Simulation summary

crystal  space group  functional  effective hole mass along a direction 10° from the a axis [m0]  mh* (10° from c*) [m0]  mh* along b [m0]
Bi4 Ca2 Sr3  P2₁/c  r²SCAN+rVV10  0.31  0.92  1.3